Computed values

TASK on r²SCAN+rVV10 geometries predicts that 2H-phase WSe2 (P63/mmc) with 2.08% As-for-Se substitution (dopant concentration 6.7×10²⁰ cm⁻³) (layered crystal in bulk form, neutral dopant superlattice, r2SCAN+rVV10 cell parameters of the undoped host, SOC excluded) (remark: not checked against measurements) has a rigid-band Fermi energy measured downward from the valence band edge of the dopant-free host at matched hole density of 0.300 eV and a rigid-band density of states at the Fermi level of the undoped host at the same hole concentration of 5.4e+21 per eV per cm³. TASK on r²SCAN geometries predicts that bulk SiGe (F-43m) in which 3.12% of the silicon sites are occupied by thallium (impurity density 7.3×10²⁰ cm⁻³) (non-SOC calculation, ordered alloy host at its undoped r2SCAN lattice constants, periodic neutral impurity array) (remark: not checked against measurements) has a distance of E_F below the VB edge of 0.291 eV and a depth of E_F below the CB edge of 1.226 eV. TASK on r²SCAN+rVV10 geometries gives 2H-phase MoS2 (P63/mmc) with 2.08% As-for-S substitution (dopant concentration 7.7×10²⁰ cm⁻³) (layered crystal in bulk form, neutral dopant superlattice, r2SCAN+rVV10 cell parameters of the undoped host, SOC excluded) (remark: not checked against measurements) a Fermi energy measured down from the top of the valence band in the dopant-free host with as many holes and a uniform neutralizing background of 0.399 eV. HSE06 on r²SCAN geometries gives bulk InAs (F-43m) in which 3.12% of the arsenic sites are occupied by silicon (impurity density 5.6×10²⁰ cm⁻³) (ordered doping with neutral centers, lattice parameters constrained to undoped r2SCAN+rVV10 values, excluding spin-orbit coupling) (remark: not checked against measurements) a Fermi energy measured down from the top of the valence band in the dopant-free host with as many holes and a uniform neutralizing background of 0.193 eV. DFT (r2SCAN) predicts that B-doped SiGe (F-43m, 6.25% of Si sites substituted, 1.5×10²¹ cm⁻³) (non-SOC calculation, ordered alloy host at its undoped r2SCAN lattice constants, periodic neutral impurity array) (remark: not checked against measurements) has a distance of E_F below the VB edge of 0.451 eV and a depth of E_F below the CB edge of 1.204 eV. DFT (r2SCAN) predicts that bulk GaAs (F-43m) in which 3.7% of the gallium sites are occupied by magnesium (impurity density 8.1×10²⁰ cm⁻³) (periodically doped with neutral impurities, r2SCAN cell parameters from before doping, excluding SOC) (remark: not checked against measurements) has a distance of E_F below the VB edge of 0.234 eV and a depth of E_F below the CB edge of 1.162 eV. TASK on r²SCAN geometries predicts that bulk SiGe (F-43m) in which 3.12% of the silicon sites are occupied by gallium (impurity density 7.3×10²⁰ cm⁻³) (non-SOC calculation, ordered alloy host at its undoped r2SCAN lattice constants, periodic neutral impurity array) (remark: not checked against measurements) has a Fermi energy measured down from the top of the valence band in the dopant-free host with as many holes and a uniform neutralizing background of 0.329 eV. LAK on r²SCAN geometries predicts that Ge (Fd-3m) substitutionally doped with 1.4×10²¹ cm⁻³ B (3.12 at.%) (neutral dopants in a periodic supercell, undoped r2SCAN lattice parameters, without SOC, CBM taken at L) (remark: not checked against measurements) has a rigid-band Fermi energy measured downward from the valence band edge of the dopant-free host at matched hole density of 0.486 eV and a rigid-band density of states at the Fermi level of the undoped host at the same hole concentration of 4.9e+21 per eV per cm³.